At the DFT (PBEsol) level, scandium copper silver telluride (Sc2CuAgTe4) in Ima2, No. 46 shows an electron effective mass m* of 0.38 m0.
At the MS0 level, Ga4Ag4S6TeSe in P1, No. 1 shows an electron effective mass m* of 0.15 m0.
At the DFT (PBEsol) level, wurtzite-derived Zn2PN3 (+2.4% [100] uniaxial strain) shows an electron effective mass m* of 0.32 m0.
According to r2SCAN+D3(BJ), C9H5N in P-1, No. 2 (remark: doubtful) has an electron effective mass m* of 2.09 m0.